| Compound | Symmetry | Functional | Volume [Å³ per atom] |
|---|---|---|---|
| InGa5Se5S | Cm | r2SCAN+D3(BJ) | 24.8 |
| Zr2Ti2N3 | C2/m | MACE-MPA-0 (machine-learned potential) | 12.5 |
| Au3In2Sb2 | P-1 | r²SCAN | 24.1 |
| LiLaAu2Zn2 | C2/m | HSE06 | 20.1 |
| Mg4NiAu2 | R-3m | PBEsol | 17.8 |
| In3P2Sb | I-4m2 | LDA | 27.7 |
| LuSc2CuO6 | P-1 | MACE-MPA-0+D3(BJ) (machine-learned potential) | 11.3 |
| MgTiAuAg | F-43m | EAM (force field) | 18.4 |
| HgPb2Br4 | C2/m | PBEsol | 36.7 |
| Fe13InGa2 | Amm2 | PBEsol | 11.8 |
| LuNbO4 | I41/amd | HSE06 | 14.1 |
| In2Al2NP3 | P3m1 | PBEsol | 20.3 |